DFT-r2SCAN gives a (0001) film of CrPd3Cu3 (about 11 Å thick (on the ordered crystal's own axes), with Ti for the outermost Cr) a work function of 4.78 eV.
DFT-HSE06 predicts that the (11-20) surface of SrNiCuSi in P-6m2 (film 8.1 angstroms in thickness) has a work function of 3.37 eV.
DFT-HSE06 predicts that the (110) surface of Mg2PdBi in P4/mmm (film 9.3 angstroms in thickness) has a work function of 4.00 eV.
rev-vdW-DF2 gives a (11-20)-oriented film of RuB (thickness t ≈ 7 Å) a work function of 4.71 eV.
DFT-PBEsol predicts that the (11-20) surface of HoCd2 in P6/mmm (9.8 Å film) (remark: doubtful: the run may have ended in a false, metastable or unconverged electronic or spin state) has a work function of 3.87 eV.
r2SCAN+rVV10 gives the (10-10) surface of ZrFeSb in P6_3mc (film 11.2 angstroms in thickness) a work function of 4.27 eV.
DFT-r2SCAN gives the (100) surface of Ta5Mo in C2/m (14.7 Å film) a work function of 3.79 eV.
BLYP gives a (11-20)-oriented film of BaAg2Al (thickness ≈ 11 Å, indices referred to the ordered cell, Cu substituted for the outermost Ag) a work function of 2.32 eV.